| Compound | Space group | Case | Method | Remark | Result |
|---|---|---|---|---|---|
| near-interface O vacancy in HfSiO₄/Si(001) | - | 7.1 Å into the amorphous HfSiO4 from interface 1, the upper (001) face of Si against HfSiO4, total charge +1, reaction: H in the O vacancy → the vacancy + H on a nearby anion | DFT-r2SCAN | one path at one site in one model; the products have a lower arrangement; not checked against measurements | activation energy for the reverse reaction, E_a,r 0.35 eV; energy difference between final and initial states, E_f − E_i 2.20 eV |
| hexagonal AlN (P63mc) with Ge substituting for 2.78% of the Al atoms (1.3×10²¹ cm⁻³) | - | periodically repeated neutral dopants, lattice constants fixed at the undoped r2SCAN values, no SOC | LAK on r²SCAN geometries | not checked against measurements | supercell magnetic moment per dopant atom 1 Bohr magnetons; on-site magnetic moment of germanium 0.29 Bohr magnetons; magnetic moment μ_NN on the neighbors of Ge 0.45 Bohr magnetons |
| process SiF₃(CH₂NH₂) + H₂O → CH₃(NH₂) + SiF₃(OH) in the aqueous phase | - | purely implicit solvation in pure water, undissociated molecules at 1 M | r²SCAN-D4/SMD//B3LYP-D4 | checked against only a few measurements | free energy of reaction ΔG_r (T = 25 °C) -109.8 kJ mol⁻¹ |
| CuAu-type InGaAs₂ | - | vacancy–tellurium complex (V_{As}–Te_{As}), alternating In and Ga (001) planes (real alloy largely random), charge state +2 | DFT-r2SCAN | such values missed their lab check; one k-point can split like atoms by about 0.3 eV | initial-state As 3d core-level shift ΔE_B with respect to the perfect crystal for the atom at 3.4 Å from the defect centre 0.53 eV; initial-state As 3d core-level shift ΔE_B with respect to the perfect crystal for the atom at 3.6 Å from the defect centre 0.28 eV; initial-state As 3d ΔBE referenced to the defect-free host (1 atom, distance to defect center 4.6 Å, algebraic minimum over 2 nonequivalent sites at that distance) 0.30 eV; initial-state As 3d core-level binding energy shift relative to the pristine crystal for an atom 4.6 Å from the defect center (higher value of 2 inequivalent site types at that distance) 0.56 eV; initial-state As 3d core-level shift ΔE_B with respect to the perfect crystal for the atom at 5.3 Å from the defect centre 0.49 eV; mean initial-state As 3d binding energy shift of 2 atoms at 5.4 Å from the defect centre, relative to the pristine crystal 0.53 eV |
| Bi/W(211) (single adatom) | - | - | RPBE | the same calculation in r2SCAN+rVV10 missed its lab check on metal adatoms | ΔE_ads from the free atom (negative = exothermic) -4.101 eV |
| bare, distorted (100) surface of cubic TaN | - | reacted InCl3 (split into Cl2In (on Ta) and Cl (on Ta)), adsorption density 0.65 nm⁻² | r²SCAN on r²SCAN+rVV10 geometries | the thin slab distorts; the surface is metastable, as it has a lower form; other products may be lower | WF after adsorption 3.93 eV |
| α-cristobalite SiO₂(101) with a single-silanol density of 4.9 nm⁻² | - | band of the Si-O stretch of O bonded to Mo and Si (mixed with the Mo-O stretch of O bonded to Mo and Si; one mode per cell) at the reacting site before the step O-MoCl3(OH)* + H2O → O-MoCl2(OH)2* + HCl (earlier: MoCl5 binds at O-H and loses Cl as HCl, then H2O replaces the grafted group's Cl with OH, releasing HCl), 1.6 nm² supercell | rev-vdW-DF2 | such values missed their lab check in r2SCAN+rVV10 | harmonic frequency 943 1/cm |
| CH₃OH(ads) → CH₂OH(ads) + H(ads) on Mo(110) at an I precoverage of 6.2 nm⁻² | - | 1.12 nm² surface supercell | r²SCAN+rVV10//rev-vdW-DF2 | not checked against measurements | ΔE_rxn (species adsorbed separately) 0.04 eV |
| cubic Y₂O₃ | Ia-3 | hydrogen–germanium complex (Hᵢ–Ge_{Y}), charge -1, spin 1/2, on the Y site with 6 O at a mean 2.28 Å, about C1 symmetry, nucleus: Y with 6 O at 2.13 to 2.37 Å, 3.42 Å from the atom with the most spin | DD-PBE0 on HSE06 geometries | this charge is never the stable one | integrated spin magnetization in the atom's Voronoi volume 0.038 electrons |
| 4H-SiC | P6₃mc | magnesium–carbon complex (Mg_{Si}–C_{Si}), Si(h) and Si(k) sites, total magnetization 3 μ_B (q = +1) and 2 μ_B (q = 0) | HSE06 + one-dimensional multiphonon theory | the spin is unsure; the carrier changes its orbital on the way; such values missed their lab check badly, and real capture can be far faster | direct multiphonon-emission cross section for valence-band hole capture at 300 K, q = 0 3.2e-15 cm²; direct multiphonon-emission cross section for valence-band hole capture at 150 K, q = 0 4.6e-15 cm²; direct multiphonon-emission cross section for valence-band hole capture at 450 K, q = 0 2.4e-15 cm²; direct multiphonon hole capture coefficient at 300 K for the defect in charge state 0 2.9e-08 cm³/s; activation energy of the hole capture cross section near 300 K for charge state 0 -0.02 eV |
| In-Ga-O in the amorphous phase (In:Ga at. ratio 2:1) | - | O atom (bonded to 3 In and 1 Ga at 2.00 to 2.21 Å), sample 7, generated by quenching, no defect introduced | DFT-r2SCAN | such values missed their lab check; a learned potential made the glass | ¹⁷O C_Q -2.72 MHz; electric field gradient asymmetry parameter 0.35 |
| amorphous In-Ga oxide (In:Ga = 1:5) | - | O atom (of a hydroxyl; neighbours Ga at 1.92 Å (which has 4 O), In at 2.24 Å (5 O); H at 0.996 Å; 1.0 Å from the defect) at interstitial H (charge -1; as a hydroxyl; nearest metals Ga at 2.6 Å, In at 2.7 Å, Ga at 2.8 Å, Ga at 2.9 Å and Ga at 3.2 Å) | DFT-r2SCAN | not checked against measurements; a learned potential made the glass; metals trap two of the electrons, and in HSE06 such forms are almost never as stable as charge +1; includes a lasting rearrangement of the glass; without the cell's charged background, about 0.2 eV higher per unit of positive charge; with the core hole its sign may differ | initial-state ΔBE(O 1s) vs. the O mean in the defect-free film 0.60 eV; initial-state oxygen 1s core-electron binding energy minus that of the same atom without the defect 0.60 eV |
| borophosphosilicate glass with three B and two P to 14 Si (modelled as Si28B6P4O75) | - | reaction B-O + H2S → B-SH + H-O of one molecule with one B-O bond, at one 1.36 Å bond picked for a low product, with the attacked B bonded to 3 O, and the leaving O to 1 B and 1 Si at an angle of 149° to the bond | transition-state theory on r²SCAN+rVV10 | not checked against measurements; the glass is a bond-switching model; no tunnelling or back reaction | log₁₀ A (pre-exponential factor A in s⁻¹, with zero-point correction, 900 °C) 12.2 |
| oxidative addition of SiH₄ to Ir(hfac)(CO)₂ in the gas phase, giving IrH(SiH₃)(hfac)(CO)₂ | - | hfac: hexafluoroacetylacetonate | transition-state theory with Eckart tunneling on ωB97M-V//ωB97X-D3(BJ) | this method missed its lab check on rates; may be far slower at low pressure | log10 of the high-pressure-limit rate constant (cm³ molecule⁻¹ s⁻¹) at 100 °C -20.6; log10 of the high-pressure-limit rate constant (cm³ molecule⁻¹ s⁻¹) at 200 °C -19.0; log10 of the high-pressure-limit rate constant (cm³ molecule⁻¹ s⁻¹) at 300 °C -18.0; log10 of the high-pressure-limit rate constant (cm³ molecule⁻¹ s⁻¹) at 400 °C -17.2 |
| F on N's site with added H near the interface of Si3N4 on the polar faces of GaN | - | 1.2 Å into the GaN from interface 1, the Ga face, (0001), of GaN against Si3N4 | HISS | one site in one model; includes a wider rearrangement of the stack; its rebonding leaves an atom further out short of a bond; not checked against measurements | binding energy with respect to atomic H (positive = exothermic binding), q = 0 → 0 0.73 eV |
| In-Ga-O in the amorphous phase (In:Ga at. ratio 3:1) | - | O atom (neighbours Ga at 1.95 Å (which has 6 O), In at 2.00 Å (4 O), In at 2.08 Å (5 O)), defect-free, melt-quenched sample 5, broadened by 1 eV, energy scale aligned to the experimental peak of ZnO | LAK with a full core hole on r²SCAN geometries | such values missed their lab check; a learned potential made the glass | oxygen K-edge XAS onset (0.25 Mb cross-section threshold) 531.13 eV; centre of gravity of the oxygen K-edge X-ray absorption spectrum over 528–548 eV 538.56 eV; photon energy of the 1st of 5 absorption maxima at the oxygen K edge 532.4 eV; energy position of oxygen K-edge XANES peak 2 of 5 535.1 eV; O K-edge XAS peak energy E_peak (3rd of 5) 538.4 eV; oxygen K-edge absorption peak energy (4th of 5 peaks) 540.5 eV |
| bare Ru(0001) | - | C atom (bonded to H, O and 2 C; C-O 1.42 Å, C-C 1.52 Å) of intact adsorbed Hf(OiPr)4, coverage 0.63 per nm² | r²SCAN ΔSCF on r²SCAN+rVV10 geometries | not checked against measurements; a charge-transfer final state, so the main line may lie higher | core-level C 1s binding-energy shift (relative to C bonded to H, O and 2 C in gaseous Hf(OiPr)4, after adding the adsorbate-free surface's work function) -0.33 eV; final-state (screening) part of the C 1s shift (relative to C bonded to H, O and 2 C in gaseous Hf(OiPr)4, after adding the adsorbate-free surface's work function) -1.50 eV |
| In-Zn-O in the amorphous phase (In:Zn at. ratio 1:1) | - | O atom (neighbours In at 2.12 Å (which has 6 O), In at 2.18 Å (6 O), In at 2.27 Å (6 O), In at 2.45 Å (6 O)), defect-free, melt-quenched sample 5, broadened by 1 eV, energy scale aligned to the experimental peak of ZnO | LAK with a full core hole on r²SCAN geometries | such values missed their lab check; a learned potential made the glass | oxygen K-edge XAS onset (0.25 Mb cross-section threshold) 531.28 eV; centre of gravity of the oxygen K-edge X-ray absorption spectrum over 528–548 eV 537.94 eV; photon energy of the 1st of 3 absorption maxima at the oxygen K edge 533.0 eV; energy position of oxygen K-edge XANES peak 2 of 3 537.9 eV; O K-edge XAS peak energy E_peak (3rd of 3) 539.9 eV |
| cubic RuSi | Pm-3m | stretched equally in all directions within (111), thickness unconstrained | DFT-r2SCAN | - | length of the most stretched Ru–Si bond at 0% biaxial strain 2.523 Å; length of the most stretched Ru–Si bond at 0.8% biaxial strain 2.538 Å; length of the most stretched Ru–Si bond at 2% biaxial strain 2.562 Å; length of the most stretched Ru–Si bond at 4% biaxial strain 2.603 Å |
| amorphous InGaZnO4 (cooled at 270 K/ps) | - | O atom (neighbours Zn at 1.94 Å (which has 4 O), Ga at 1.95 Å (5 O), In at 2.15 Å (6 O), In at 2.24 Å (6 O)), defect-free, quenched sample 3, 1 eV broadening, energy scale calibrated to ZnO's measured peak | LAK with a full core hole on r²SCAN geometries | such values missed their lab check; a learned potential made the glass | oxygen K-edge XAS onset (0.25 Mb cross-section threshold) 532.09 eV; centre of gravity of the oxygen K-edge X-ray absorption spectrum over 528–548 eV 538.44 eV; photon energy of the 1st of 3 absorption maxima at the oxygen K edge 534.9 eV; energy position of oxygen K-edge XANES peak 2 of 3 536.4 eV; O K-edge XAS peak energy E_peak (3rd of 3) 539.7 eV |
| amorphous Ga₂O₃ | - | O atom (of a hydroxyl; neighbours Ga at 1.82 Å (which has 4 O), Ga at 2.04 Å (4 O); H at 0.979 Å; 0.98 Å from the defect) at interstitial H (charge -1; as a hydroxyl; nearest metals Ga at 2.4 Å, Ga at 2.6 Å, Ga at 3.0 Å, Ga at 3.4 Å and Ga at 3.4 Å) | DFT-r2SCAN | not checked against measurements; a learned potential made the glass; metals trap two of the electrons; includes a lasting rearrangement of the glass; without the cell's charged background, about 0.2 eV higher per unit of positive charge; with the core hole its sign may differ | initial-state ΔBE(O 1s) vs. the O mean in the defect-free film 0.50 eV; initial-state oxygen 1s core-electron binding energy minus that of the same atom without the defect 0.04 eV |
| In-Zn-O in the amorphous phase (In:Zn at. ratio 5:1) | - | O atom (bonded to 4 In; 3.66 Å from the defect) at interstitial H (charge -1; as H on metal; nearest metals In at 1.8 Å, In at 2.2 Å, In at 2.8 Å, In at 3.0 Å and In at 3.3 Å) | DFT-r2SCAN | such values missed their lab check; a learned potential made the glass; the structure isn't a minimum in HSE06; usually not the lowest form at this charge | ¹⁷O C_Q 3.44 MHz; electric field gradient asymmetry parameter 0.29 |
| the gas-phase reaction Ta(CF3)Cl4 → TaCl4 + CF3 | - | - | a collision-limit estimate on r²SCAN-D4//PBE0-D3(BJ) | not checked against measurements | log10(k∞,max/s⁻¹) at 200 °C -2.2; log10(k∞,max/s⁻¹) at 300 °C 1.5 |
| Ir | Fm-3m | (110) surface, 16.3 Å slab, with a stepped cut in a cell of 2.72 × 7.69 Å, for the outermost Ir atom | DFT-r2SCAN | r2SCAN probably overstates the clean faces' magnetism | net Bader charge -0.10 e; minimum Ir-Ir distance 2.595 Å |